Compound; Space group; System; Method; Remark; Result
Mn3Cu4Ge2; P-62m; -; HISS; -; "electronic DOS in a window of about ±0.4 eV centered on the Fermi energy 0.243 states/eV per atom; spin polarisation of the electronic states near the Fermi level -20.55 %; largest local spin magnetic moment μ_spin 4.092 Bohr magnetons"
Hf4ZrSe6Te4; P3m1; neutral Te vacancy (site 3 of 4), 45-atom cell; GGA-PBEsol; -; electronic DOS in a window of about ±0.4 eV centered on the Fermi energy 0.315 states/eV per atom
Al₃Ni₂Ru₂Ti; #8; molybdenum at the titanium position, substitution level 1/4; HSE; -; electronic DOS in a window of about ±0.4 eV centered on the Fermi energy 0.333 states/eV per atom
VPd14Ga; P4/mmm; neutral Ga-on-Pd antisite (site 5 of 5), 32-atom cell; GGA-PBEsol; -; electronic DOS in a window of about ±0.4 eV centered on the Fermi energy 0.984 states/eV per atom
Al₂CuIr₂CrZr₂; #115; manganese at the iridium position (site 2 of 2), substitution level 1/8; r²SCAN; doubtful; "electronic DOS in a window of about ±0.4 eV centered on the Fermi energy 0.351 states/eV per atom; spin polarisation of the electronic states near the Fermi level 40.85 %; total spin moment m_s of the cell 10.06 Bohr magnetons; largest local spin magnetic moment μ_spin 3.294 Bohr magnetons"
Hf5ZrVN7; R3m; O substituting for N (site 6 of 7), 4.76% O; r2SCAN+D3(BJ)-ATM; -; "electronic DOS in a window of about ±0.4 eV centered on the Fermi energy 0.358 states/eV per atom; spin polarisation of the electronic states near the Fermi level 21.54 %; total spin moment m_s of the cell 6.121 Bohr magnetons; largest local spin magnetic moment μ_spin 1.819 Bohr magnetons"
Bi₂Sc₂Sr₂S; #139; -; r2SCAN+SOC; -; electronic DOS in a window of about ±0.4 eV centered on the Fermi energy 0.937 states/eV per atom
Al₃TiN₄; #139; -; HISS; -; electronic DOS in a window of about ±0.4 eV centered on the Fermi energy 0.221 states/eV per atom
L12 TiAl3; Pm-3m; Zr substituting for Ti, 1 in 8; AM05; -; electronic DOS in a window of about ±0.4 eV centered on the Fermi energy 0.545 states/eV per atom
Sc6In2N; Fm-3m; neutral H interstitial, 36-atom cell; HSE; -; electronic DOS in a window of about ±0.4 eV centered on the Fermi energy 0.741 states/eV per atom
Hf₄S₃Se₃Te₂; #8; chlorine at the selenium position (site 2 of 3), substitution level 1/6; HSE06+D3(BJ); -; electronic DOS in a window of about ±0.4 eV centered on the Fermi energy 0.218 states/eV per atom
MnYC₂; #194; neutral missing carbon atom, supercell of 32 atoms; GGA-PBEsol; doubtful: the cell isn't fully relaxed; "electronic DOS in a window of about ±0.4 eV centered on the Fermi energy 0.568 states/eV per atom; spin polarisation of the electronic states near the Fermi level 9.77 %; total spin moment m_s of the cell 12.92 Bohr magnetons; largest local spin magnetic moment μ_spin 2.055 Bohr magnetons"